Computed values

According to optB88-vdW//rev-vdW-DF2, the elementary step O2* → 2O* on Rh(211) with a Cl precoverage of 5.6 × 10¹⁴ atoms/cm² (surface cell area 1.07 nm²) (remark: the same calculation in rev-vdW-DF2 missed its lab check on clean surfaces' barriers; the saddle is mainly another motion than the bond's breaking) has an E_a of the reverse step, with the products adsorbed apart as the reference of 1.93 eV and a transition-state destabilization relative to the clean surface, both energies referenced to the gas (positive = less stable) of 1.12 eV.
At the r2SCAN level, a Zn atom (bonded to 4 O at 1.89 to 2.24 Å) in amorphous oxide with a metal composition of In:Ga:Zn = 1:2:1 (defect-free, melt-quenched sample 8) (remark: such values missed their lab check; a learned potential made the glass) shows a ⁶⁷Zn quadrupole coupling constant (C_Q) of 30.4 MHz and an electric field gradient asymmetry parameter of 0.18.
According to r2SCAN on r2SCAN+rVV10 geometries, one Ar atom in glassy CaMgSi2O6 (lowest-energy site in one cell, centered 1.71 Å from the nearest atom of the pristine glass, shortest contact Ar–O 2.68 Å) (remark: not checked against measurements; a learned potential made the glass; bonds of the glass change) has an E(host + dissolved gas) − E(host) − E(free gas) of 1.02 eV.
According to r2SCAN, interstitial O near the interface of amorphous HfO2 on amorphous In3GaZn2O8 (5.4 Å into the amorphous In3GaZn2O8 from interface 2, bonded to 2 O at charge +2, bonded to 2 In + 1 Zn at charge -2) (remark: one site in one model; the glass itself may hold the carrier; includes a wider rearrangement of the stack; the defect moves or rebonds away from this site; not converged with the cell's size; its depth differs with its charge; the same calculation in HSE06 missed its lab check) has a thermodynamic transition level ε(0/-2) relative to the valence band maximum of amorphous In3GaZn2O8 of 0.36 eV.
According to binary-encounter-Bethe (BEB) theory on G0W0 levels//ωB97X-D3(BJ), gaseous NbH4 (name: niobium tetrahydride) (remark: not checked against measurements) has a maximum total electron-impact ionization cross section of 7.63 Å² and a position of the maximum in the electron ionisation cross-section of 61 eV.
According to r2SCAN + T-matrix and Boltzmann transport, the point defect Ca(C) in 3C-SiC (F-43m) (q = +2, Ca relaxed off-site, no electron–phonon scattering, defect density 1e20 cm⁻³) (remark: this method missed its lab check on dopants that give free carriers; the defect's scattering is probably a little low) has an avg. phonon-defect scattering rate (ΔIFC only, f = 2 THz) of 0.49 ns⁻¹, an avg. phonon-defect scattering rate (ΔIFC only, f = 3 THz) of 3.8 ns⁻¹, an avg. phonon-defect scattering rate (ΔIFC only, f = 4 THz) of 35 ns⁻¹, an avg. phonon-defect scattering rate (ΔIFC only, f = 6 THz) of 180 ns⁻¹, an avg. phonon-defect scattering rate (ΔIFC only, f = 8 THz) of 180 ns⁻¹ and an avg. phonon-defect scattering rate (ΔIFC only, f = 12 THz) of 170 ns⁻¹.
At the LAK on r2SCAN geometries level, a Ga atom (bonded to 5 O; 3.94 Å from the defect) at interstitial H (charge -1; as H on metal; nearest metals In at 1.8 Å, In at 2.2 Å, In at 2.8 Å, Ga at 3.6 Å and In at 3.6 Å) in amorphous oxide with a metal composition of In:Ga:Zn = 3:1:1 (remark: such values missed their lab check; a learned potential made the glass; the structure isn't a minimum in HSE06; usually not the lowest form at this charge; includes a lasting rearrangement of the glass) shows a nuclear quadrupole coupling constant C_Q of ⁷¹Ga of -32.3 MHz.
According to r2SCAN with HSE06 band edges, interstitial Cr in Al7BN8 (Cm) (an ordered alloy) (remark: a lower state may be missing; a further charge may be stable) has a maximum stable charge state of 3 e and a lower end of the stable charge-state range of -3 e.